rhombohedral perovskite lanthanum aluminate, point defect N(O), charge +3, C1 symmetry, further mode above the host's phonon bands: the 2nd highest of 3, largest on an O with 2 Al and 3 La as neighbours by r²SCAN -> harmonic frequency 859 1/cm
SiO2(101) (α-cristobalite, 4.9 single silanols/nm²), band of the antisymmetric C-H stretch of CH2 bonded to C and Zn (mixed with the antisymmetric C-H stretch of CH3 bonded to C; one mode per cell) at the reacting site after the step Hf-O-H* + ZnEt2 → Hf-O-ZnEt* + C2H6 (earlier: HfCl4 binds at O-H and loses Cl as HCl, then H2O replaces the grafted group's Cl with OH, releasing HCl (three times)), cell area 1.6 nm² by GGA-PBEsol (remark: such values missed their lab check in r2SCAN+rVV10; another conformer than in r2SCAN+rVV10; the product may have lower forms) -> harmonic vibrational frequency 2993 1/cm